{"formula": "Ta4ZnCa3N4O8", "sg": "P-42m", "xc": "hybrid DFT (HSE06)", "remark": "doubtful: the cell and its end members may not have kept one structure", "formation energy referenced to the I4/mcm phases of CaTaNO2 and ZnTaNO2 [meV atom⁻¹]": 4.174}